DFT results

Formula & System & Method & Remark & EB(Hf 4f7/2) (adsorbate-free surface E_vac = 0, calibrated to one experimental line) [eV] \\
\hline
hydroxylated monoclinic HfO2(-111), with 2.3 terminal OH and 2.3 bridging OH per nm² & Hf atom (in C6H17HfN2; bonded to H and 2 N, and to 2 O of the surface) of the adsorbed product of the step O-Hf(NEtMe)3* → O-HfH(NEtMe)2* + MeN=CHMe (earlier: Hf(NEtMe)4 binds at O-H and loses NEtMe as HNEtMe), coverage 0.76 per nm² & PBEsol ΔSCF on r²SCAN+rVV10 geometries & its lab check passed, but had no case like this; its calibration, in a metal, may not carry over; the product may have lower forms; less sure for a transition metal in a compound & 20.25 \\
α-cristobalite SiO2(101) with 4.9 single silanols per nm² & Hf atom (bonded to 4 O, and to O of the surface) of intact adsorbed Hf(OEt)4, coverage 0.61 per nm² & r²SCAN ΔSCF on r²SCAN+rVV10 geometries & its lab check passed, but had no case like this; its calibration, in a metal, may not carry over; at best metastable, as a reacted form is lower; less sure for a transition metal in a compound & 21.52 \\